Simulation summary

At the r2SCAN0 level, a Ge-on-Sn substitution (site 1 of 2) in Sn2CaSrTe4 (P2/m) (substitution level 1/8) shows a calculated largest E_g near the Fermi energy of 2.395 eV and a calculated highest occupied to lowest unoccupied eigenvalue gap of 2.395 eV.

According to HSE06 hybrid DFT, the (110) facet of La6CN2 (P-1) (thickness t = 9.3 Å) (remark: doubtful: it includes the strain energy of another functional's geometry) has a surface energy of 0.7 J/m^2.

At the HISS level, NbTi4CN4 (R3m) shows an average DOS within approximately ±0.4 eV of the Fermi level of 0.286 states/eV per atom.

According to HSE06 hybrid DFT, the (010) surface of ZrCoSi (Pnma) (5.7 Å film) (remark: doubtful: it includes the strain energy of another functional's geometry) has a surface energy of 2.5 J/m^2.

At the HSEsol+SOC level, a (001) film of Ca4LaSe5 (about 15 Å thick ({100} on the underlying cubic axes)) shows an average DOS within approximately ±0.2 eV of the Fermi level of 0.128 states/eV per atom.

At the HSE06 hybrid DFT level, a S-on-P substitution in rock-salt indium phosphide (substitution level 1/16) shows an energy of substitution of -1.6 eV.

At the r2SCAN meta-GGA level, a neutral Al vacancy in Al2V6C (Immm) (36-atom supercell) shows an average DOS within approximately ±0.4 eV of the Fermi level of 0.719 states/eV per atom.

According to HSE12, the (010) facet of Cu2USr2S5 (C2/m) (thickness t = 7.8 Å) has a calculated band gap E_g of 1.3 eV.

According to DFT (PBEsol), L12 Ni3Pt (Pm-3m) (remark: doubtful: the average over energy may be far from the value at the Fermi level itself, and can even change the other way) has a spin polarization near the Fermi level of -50.38 %.

At the r2SCAN+D3(BJ)-ATM level, an Au-on-Ge substitution in a sheet of GeGaSbSe (substitution level 1/9) (remark: doubtful) shows a vacuum work function of 4.9 eV.

At the DFT (PBEsol) level, the (110) facet of CrMo4V8 (C2/m) (thickness t = 7.6 Å) shows an average DOS within approximately ±0.2 eV of the Fermi level of 1.222 states/eV per atom.

At the r2SCAN+rVV10 level, the (110) surface of Y4RuNi3 (P4/mmm) (4.7 Å film) shows a vacuum work function of 3.1 eV.

According to r2SCAN meta-GGA, a Mn-on-Rh substitution in Rh2Ir3 (I4/mmm) (substitution level 1/10) has an energy of substitution of -0.8 eV.

According to r2SCAN meta-GGA, a neutral Ba vacancy in AgIrBa2C (P4/mmm) (30-atom cell, μ_i = μ_i(pure element)) has a formation enthalpy of 2.5 eV.

According to r2SCAN meta-GGA, SnPt2Sb3 (Pm) has an average DOS within approximately ±0.4 eV of the Fermi level of 0.250 states/eV per atom.

At the DFT (PBEsol) level, a Zr-on-Ag substitution (site 1 of 2) in silver thiophosphate (Pmn2_1) (substitution level 1/12) shows an energy of substitution of -1.0 eV.

According to r2SCAN meta-GGA, a Pb-on-Ge substitution in Al6FeGe2 (P31m) (substitution level 1/12) has an a-axis length of 6.769 Å, a c-axis length of 3.637 Å and a ΔV/V (per-atom volumes) of 1.697 %.

At the HSE06 hybrid DFT level, Mo5Ta4 (I4/mmm) shows an average DOS within approximately ±0.4 eV of the Fermi level of 0.549 states/eV per atom.

At the DFT (PBEsol) level, PtTa (Cmcm) shows a V/N of 16 Å^3/atom.

At the DFT-LDA level, the neutral B interstitial in Y3GeTe2 (P-3m1) (24-atom cell, μ_i = μ_i(pure element)) (remark: doubtful: it includes the strain energy of another functional's geometry) shows a formation enthalpy of 2.5 eV.

At the r2SCAN meta-GGA level, the (100) facet of NiEu2BaO5 (Immm) (thickness t = 5.7 Å) shows a net magnetic moment μ of 1.6 Bohr magnetons per atom.

According to mBEEF, the (0001) facet of Pt2Rh7 (P-31m) (thickness t = 13.2 Å) (remark: doubtful: it includes the strain energy of another functional's geometry) has a surface energy of 2.2 J/m^2.

According to AM05, the (10-10) surface of Rh2Ga2Ge (P-3m1) (10.7 Å film) has an average DOS within approximately ±0.2 eV of the Fermi level of 0.542 states/eV per atom.

At the DFT (PBEsol) level, Pd2Pt5Ni3Ru2 (Imm2) shows an average distance d_avg from Ni to the 12 nearest atoms of 2.673 Å.